## alpha-cristobalite SiO₂ (101) surface carrying 4.9 × 10¹⁴ single silanols/cm², band of the O-H stretch of OH bonded to Si (one mode per cell) at the reacting site before the step O-SiMe3* + Sn(NMe2)4 → O-Sn(NMe2)3* + SiMe3(NMe2) (earlier: SiMe3(NMe2) binds at O-H and loses NMe2 as HNMe2), 1.6 nm² cell
DFT (PBEsol) results
average bond length for the stretching mode: 0.975 Å

## amorphous HfO₂ with 6.7 OH/nm², band of the symmetric C-H stretch of CH3 bonded to Si (3 modes per cell) at the reacting site after the step O-H* + SiMe3(NMe2) → O-SiMe3* + HNMe2, 1.2 nm² cell
rev-vdW-DF2 results
remark: one small patch, and a learned potential made the glass; the product may have lower forms
average bond length for the stretching mode: 1.104 Å